Simulation summary

monoclinic HfO2 in P2_1/c, pair made of a S-on-O substitution and a vacant Hf site
functional: HSE06
remark: S_O–v_Hf can rearrange into a lower defect
metastable trap level Et − Ev (2−/3−): 3.88 eV
metastable trap depth Ec − Et (2−/3−): 1.81 eV
metastable trap level Et − Ev (3−/4−): 3.00 eV
metastable trap depth Ec − Et (3−/4−): 2.69 eV